1. BaNi₂Al₉ (space group P6/mmm, no. 191), (101̄0) surface plane, spin polarisation off: DFT (r2SCAN) electron work function 3.28 eV
2. Y3Pd4 (space group R-3), (4-3-11) surface: DFT (r2SCAN) electron work function 3.41 eV